{"compound": "intermetallic La₃CoAl₃Sn₂", "space_group": "P31m", "system": "neutral vacant Al site (Va_{Al}), pure-element reservoirs, 27-atom supercell", "method": "SevenNet-l3i5 (machine-learned potential)", "E_f [eV]": 0.89}
{"compound": "Pt3Cu7", "space_group": "C2/m", "method": "MEAM (force field)", "bulk modulus [GPa]": 165}
{"compound": "MnRh2Ga", "space_group": "Fm-3m", "system": "(110) surface, 6.3 Å film", "method": "r²SCAN+rVV10", "vacuum work function [eV]": 4.63}
{"compound": "intermetallic CoNi₃", "space_group": "R3̄m", "observed": "CoNi3 (Fm-3m): ordered moment 1.9 μB (for Co, neutron diffraction)", "method": "DFT-PBEsol", "density of states within about 0.4 eV of the Fermi energy [states/eV per atom]": 1.375, "spin polarization P close to the Fermi level [%]": -72.57, "Hill-averaged shear modulus GH [GPa]": 114.7, "VRH Young's modulus [GPa]": 295.9, "maximum local spin moment [μ_B]": 1.687, "Poisson's ratio (Hill)": 0.290}
{"compound": "Ta5Ru", "space_group": "C2/m", "system": "(100) surface, 9.7 Å film", "method": "DFT (LDA)", "vacuum work function [eV]": 4.27}
{"compound": "LaRuSbO₆ (112̄0) surface", "space_group": "P312", "system": "film 5.3 angstroms in thickness", "method": "DFT (r2SCAN)", "conduction band minimum below the vacuum level [eV]": 5.44}
{"compound": "TbRh₂B₂C", "space_group": "I4/mmm", "method": "DFT-PBEsol", "cell volume per atom [Å^3/atom]": 12.0}
{"compound": "bismuth gallium oxide BiGaO₃", "space_group": "Pcca", "system": "(001) slab, film 5.0 angstroms in thickness", "method": "hybrid DFT (HSE06)", "surface formation energy [J/m^2]": 0.94}
{"compound": "Sb4Se3Te3", "space_group": "Cm", "system": "sheet, 2 layers", "method": "r²SCAN+rVV10", "remark": "doubtful", "IP [eV]": 5.18}
{"compound": "orthorhombic BaLaAuTe3", "space_group": "Cmcm", "system": "neutral Te-on-Au antisite defect, 36-atom cell, from the pure elements", "method": "optB88-vdW", "remark": "doubtful: it includes the strain energy of another functional's geometry", "E_f [eV]": 1.33}
{"compound": "Ta4AuC3", "space_group": "P63/mmc", "system": "B substituting for C (site 2 of 2), 16.7% B", "method": "r²SCAN+D3(BJ)-ATM+SOC", "density of states within about 0.4 eV of the Fermi energy [states/eV per atom]": 0.378}
{"compound": "Pd2In3", "space_group": "P4/mbm", "system": "(100) surface, 7.3 Å film", "method": "hybrid DFT (HSE06)", "vacuum work function [eV]": 4.45}